Computed values

Ti15ZrPb8O48 (No. 8); B3LYP; calculated band-gap energy (incl. SOC): 2.50 eV; ρ: 6.01 g/cm3; energy relative to competing phases: 60 meV/atom
Mo2W (001) (No. 69); RPBE (remark: on (001), with the saddle 0.47 eV below the gas); RPBE activation energy for CO dissociation from the gas phase: 0.00 eV
2H-AlCuO2 (10-10); PBEsol; valence band maximum below the vacuum level: 4.9 eV
TiNa2TeO6 (No. 146); r2SCAN; depth of the electron polaron state below the conduction band minimum: 1.25 eV; stabilization energy due to electron self-trapping: 0.39 eV; self-trapping energy of a metal- or metalloid-centered electron polaron: 0.39 eV
Pt5Te4 (No. 14), P_i center; r2SCAN (remark: with the framework broken); binding energy of a single interstitial P atom: -0.88 eV
MgPbF6 (No. 148); r2SCAN; ρ: 5.22 g/cm3; energy relative to competing phases: -34 meV/atom; E_coh: 3.98 eV/atom
α-HgS, Na_i center; the study of a defect (r2SCAN+rVV10, against HSE06's band edges); E_form (mid-gap Fermi level, growth conditions favoring the defect): 0.77 eV; formation energy of the interstitial with the Fermi level at midgap, referenced to the pure element: -1.06 eV
CuYPbS3 (No. 62), face: (0 1 3); r2SCAN; average surface energy of the equilibrium crystal shape: 0.441 J/m²; area fraction of the dominant facet family in the Wulff shape: 32 %; flatness of the Wulff polyhedron: 1.99; elongation of the Wulff polyhedron: 1.01; degree of sphericity of the equilibrium crystal habit: 0.84; nanoparticle formation energy (size 5 nm): -1.222 eV/atom
Al16Sb15AsO48 (No. 146); optB86b-vdW; V/N: 14 Å³/atom
MgAg2GeSe4 (No. 7); HSE06; calculated bandgap: 1.7 eV
TlNbTi2 (110) (No. 63); r2SCAN; molecular H2O adsorption energy (DFT, r2SCAN): -0.98 eV
HgMg4S5 (No. 82); r2SCAN; self-trapped hole (STH) binding energy: 0.35 eV; depth of the hole polaron level: 1.42 eV
Nd3B2N4 (100) (No. 71); PBEsol; electron work function: 3.3 eV
Cu2SnSe2S (Cmc21), neutral Se vacancy; r2SCAN; net moment change per monovacancy (ΔM_vac): 0.00 μ_B
Ga2Ti5C3 (No. 166); r2SCAN; bulk modulus: 163 GPa
Al3LaCaO7 (No. 4); HSE06; calculated bandgap: 6.0 eV